Q: What does PBEsol ΔSCF on r²SCAN+rVV10 geometries give for a surface Al atom (bonded to 6 Ru and 3 Al, and to C of the adsorbate; 0.1 Å below the adsorbate-free surface's top heavy atom) beside intact adsorbed phenol on clean RuAl(110) (adsorption density 1.00 nm⁻²) (remark: its lab check passed, but had no case like this)?
A: The Al 2p3/2 core-level shift with respect to the substrate line is 0.46 eV.

Q: What does B2GP-PLYP-D3(BJ)//ωB97X-D3(BJ) give for the gas-phase dissociative ionization e⁻ + Nb(iPr)F4 → Nb(iPr)F3 + F⁺ + 2 e⁻ (remark: not checked against measurements)?
A: The 0 K thermochemical threshold energy is 22.77 eV.